DFT-PBEsol run on CsK3H4O4 (P1, no. 1) (remark: doubtful: it relaxed to a cell whose proportions differ from the given one's by over 8%) finished: energy of formation = -1.36 eV per atom
mBEEF run on HfPtNiCu (Pmmm, no. 47) finished: energy of formation = -0.58 eV per atom
SevenNet-0 (machine-learned potential) run on Sc3InBi2O4 (Amm2, no. 38) finished: energy of formation = -2.19 eV per atom
hybrid DFT (HSE06) run on TaNbCN (P6_3mc, no. 186) finished: energy of formation = -0.92 eV per atom
DFT (r2SCAN) run on Nb4V2CN5 (P3m1, no. 156) finished: energy of formation = -1.12 eV per atom
DFT (r2SCAN) run on AuBiTe2 (R-3m, no. 166) finished: energy of formation = -0.08 eV per atom
vdW-DF2 run on Y6WO12 (R-3) finished: energy of formation = -3.78 eV per atom [lab value: formation enthalpy = -6694 kJ/mol]
hybrid DFT (HSE06) run on MoRu3 (I4/mmm) finished: energy of formation = 0.04 eV per atom
PET-MAD-S 1.6 (machine-learned potential) run on SnGe8Pb3 (Pmm2, no. 25) finished: energy of formation = 0.15 eV per atom
SevenNet-l3i5 (machine-learned potential) run on Ir3PtSn8 (Pm-3m, no. 221) finished: energy of formation = -0.34 eV per atom
DFT-PBEsol run on AgCu2SbS4 (I-42m, no. 121) finished: energy of formation = -0.21 eV per atom
TPSS run on Cd3Hg2Te5 (R3m, no. 160) (remark: doubtful: it includes the strain energy of another functional's geometry) finished: energy of formation = -0.29 eV per atom
r2SCAN+SOC run on BeZnCd4Se6 (Cm, no. 8) finished: energy of formation = -0.79 eV per atom
WC run on stannite-type Cu2CdSnTe4 (remark: doubtful: it includes the strain energy of another functional's geometry) finished: energy of formation = -0.17 eV per atom
DFT (LDA) run on PdAl (P2_13, no. 198) finished: energy of formation = -0.96 eV per atom [lab value: PdAl (phase not stated): formation enthalpy = -180 kJ/mol]
PET-OMat-S (machine-learned potential) run on Y3LiNiCuAl3 (P-6, no. 174) finished: energy of formation = -0.42 eV per atom
DFT (LDA) run on FeIrSi8 (Cmmm, no. 65) (remark: doubtful: it includes the strain energy of another functional's geometry) finished: energy of formation = -0.28 eV per atom
SevenNet-0 (machine-learned potential) run on AuCd2InS4 (I-42m) finished: energy of formation = -0.46 eV per atom
PET-OMAD-S (machine-learned potential) run on Rb2TaSCl5 (I4mm) finished: energy of formation = -1.63 eV per atom
DFT (LDA) run on Li2Ga2SeSTe2 (P1) finished: energy of formation = -0.79 eV per atom
DFT-PBEsol run on Ge3SSe2 (C2/m, no. 12) finished: energy of formation = -0.25 eV per atom
N12 run on HfNbSn (I4/mmm) finished: energy of formation = -0.42 eV per atom
PET-OMAD-S (machine-learned potential) run on Mg4PdAl (I422) finished: energy of formation = -0.30 eV per atom
hybrid DFT (HSE06) run on FrScSe2 (P6_3/mmc, no. 194) finished: energy of formation = -1.73 eV per atom
DFT-PBEsol run on La3Zn2Sn2 (Immm, no. 71) finished: energy of formation = -0.63 eV per atom
r2SCAN+rVV10 run on Sr2MnO2Cl2 (I4/mmm, no. 139) finished: energy of formation = -2.71 eV per atom
DFT-PBEsol run on MoAu2Cu (P4/mmm, no. 123) finished: energy of formation = 0.10 eV per atom
BEEF-vdW run on Zr3Cu2NiGa3 (P-62m, no. 189) finished: energy of formation = -0.49 eV per atom
DFT (LDA) run on LuGeTe (P4/nmm, no. 129) finished: energy of formation = -0.90 eV per atom
RPA@r2SCAN run on TiW4 (I4/m) finished: energy of formation = -0.04 eV per atom
hybrid DFT (HSE06) run on Ta2Ru2CN3 (Pmm2, no. 25) (remark: doubtful: it includes the strain energy of another functional's geometry) finished: energy of formation = -0.27 eV per atom
DFT-PBEsol run on YScAuAg (P4mm, no. 99) finished: energy of formation = -0.59 eV per atom